Simulation summary

Q: What does HSEsol give for a (1 1 0)-oriented rock-salt NaI surface (6.8-Å-thick slab)?
A: The calculated smallest direct gap is 3.932 eV.
In experiments on bulk NaI (Fm-3m), the band gap is 5.8 eV.

Q: What does PBE+D3(BJ) give for Ga4Te3S (P3m1) (-2% biaxial strain in the (0001) plane)?
A: The calculated largest energy gap near the Fermi level is 0.616 eV and the calculated energy gap between occupied and unoccupied states is 0.616 eV.

Task: estimate the PET-OMat-S (machine-learned potential) result for a (11-20)-oriented Ge3C surface (P-6m2) (9.1-Å-thick slab).
Answer: specific surface energy -0.1 J m-2

Q: What does GGA-PBEsol give for a (1 0 0)-oriented RhTe2 surface (Pnnm) (13.5-Å-thick slab) (remark: doubtful)?
A: The density of electronic states g(E) within roughly 0.2 eV on either side of the Fermi level is 0.791 states/eV per atom.